## monoclinic Mo2O9Zn3 (P2_1/m), Ag_Zn (site 3 of 3), 1 of 6 replaced
PBEsol results
net spin magnetisation per cell: 1 μ_B
maximum spin magnetic moment on a single atom: 0.440 μ_B

## MgSc2MnO6 (R-3), Ca substituting for Mg, 1 in 4
r2SCAN results
net spin magnetisation per cell: 12 μ_B
maximum spin magnetic moment on a single atom: 2.647 μ_B

## La2SiO5 (P21/c), Ca substituting for La (8-fold site), 1 in 8
r2SCAN results
net spin magnetisation per cell: 1 μ_B
maximum spin magnetic moment on a single atom: 0.376 μ_B

## tetragonal AlBGa2N4 (P-42m), N_i (q = 0), periodic cell with 32 atoms
AK13 results
net spin magnetisation per cell: 1 μ_B
maximum spin magnetic moment on a single atom: 0.539 μ_B

## Np4SO3 (Pm-3m), Ta substituting for Np (next to 4 O and 2 S), 12.5% Ta
HSE06 results
net spin magnetisation per cell: 28.26 μ_B
maximum spin magnetic moment on a single atom: 3.475 μ_B

## orthorhombic Ba2Cl6Sr (Immm), La_Sr, 1 of 4 replaced
mTASK results
net spin magnetisation per cell: 1 μ_B
maximum spin magnetic moment on a single atom: 0.521 μ_B

## cubic RuSeTe (P2_13), Ru_Te (q = 0), periodic cell with 24 atoms
LMBJ results
net spin magnetisation per cell: 2 μ_B
maximum spin magnetic moment on a single atom: 1.264 μ_B

## monoclinic Ca2O3V (C2/m), Vac_Ca (q = 0), periodic cell with 48 atoms
PBEsol results
remark: doubtful
net spin magnetisation per cell: 0.305 μ_B
maximum spin magnetic moment on a single atom: 2.020 μ_B

## NaScP2S6 (Fdd2), Mg substituting for Sc, 1 in 4
LDA results
remark: doubtful
net spin magnetisation per cell: 0.201 μ_B
maximum spin magnetic moment on a single atom: 0.025 μ_B

## K2NaSbO4 (I-4), neutral K vacancy (site 2 of 2), 32-atom cell
r²SCAN+D3(BJ) results
net spin magnetisation per cell: 1 μ_B
maximum spin magnetic moment on a single atom: 0.083 μ_B

## orthorhombic BaO3Ti, Gd_Ti, 1 of 8 replaced
PBEsol results
net spin magnetisation per cell: 6.076 μ_B
maximum spin magnetic moment on a single atom: 6.602 μ_B

## trigonal MnO6PbPo (P312), Pb_i (q = 0), periodic cell with 27 atoms
PBEsol results
remark: doubtful: the cell isn't fully relaxed
net spin magnetisation per cell: 6.999 μ_B
maximum spin magnetic moment on a single atom: 2.399 μ_B

## monoclinic C2NiO4 (P2_1/c), V_O (q = 0) (2-fold site), periodic cell with 28 atoms
r2SCAN results
remark: not the ground state
net spin magnetisation per cell: 8 μ_B
maximum spin magnetic moment on a single atom: 1.706 μ_B

## monoclinic O8SiTi3 (Cm), V_Ti (q = 0) (4-fold site), periodic cell with 36 atoms
r²SCAN+D3(BJ) results
net spin magnetisation per cell: 4 μ_B
maximum spin magnetic moment on a single atom: 1.253 μ_B

## trigonal GaIn3S2Se2 (P3m1), Sn_In (site 4 of 6), 1 of 18 replaced
r²SCAN+D3(BJ) results
remark: doubtful
net spin magnetisation per cell: 0.334 μ_B
maximum spin magnetic moment on a single atom: 0.049 μ_B

## monoclinic Cu4NaO12Te2Tl3 (C2/m), Sb_Cu, 1 of 8 replaced
PBEsol results
remark: not the ground state
net spin magnetisation per cell: 6 μ_B
maximum spin magnetic moment on a single atom: 0.541 μ_B

## orthorhombic AsLi2NaO4 (Pmn2_1), Cl_O (site 2 of 3), 1 of 16 replaced
r²SCAN+D3(BJ) results
net spin magnetisation per cell: 1 μ_B
maximum spin magnetic moment on a single atom: 0.165 μ_B

## triclinic ClHgI2 (P1), Te_I (site 3 of 4), 1 of 16 replaced
N12 results
net spin magnetisation per cell: 1.002 μ_B
maximum spin magnetic moment on a single atom: 0.320 μ_B

## BaIrPdO6 (P312), neutral Ba interstitial, 27-atom cell
r²SCAN+rVV10 results
net spin magnetisation per cell: 7 μ_B
maximum spin magnetic moment on a single atom: 0.993 μ_B

## trigonal F6Rb2Rh (P-3m1), V_Rb (q = 0), periodic cell with 27 atoms
r2SCAN results
net spin magnetisation per cell: 4 μ_B
maximum spin magnetic moment on a single atom: 0.803 μ_B

## α-O5V2, P_O (2-fold site), with 5% phosphorus
HSE06 results
net spin magnetisation per cell: 3 μ_B
maximum spin magnetic moment on a single atom: 0.789 μ_B

## orthorhombic Ge3N8SiSn2 (Imm2), V_Sn (q = 0), periodic cell with 28 atoms
PBEsol results
net spin magnetisation per cell: 3.985 μ_B

## orthorhombic GeI3In (Cmcm), Pb_In, 1 of 6 replaced
PBEsol results
remark: doubtful
net spin magnetisation per cell: 0.422 μ_B
maximum spin magnetic moment on a single atom: 0.038 μ_B

## orthorhombic Cu3Ga4InO8 (Pmm2), V_O (q = 0) (site 2 of 4), periodic cell with 32 atoms
HISS results
remark: doubtful
net spin magnetisation per cell: 0.500 μ_B
maximum spin magnetic moment on a single atom: 0.039 μ_B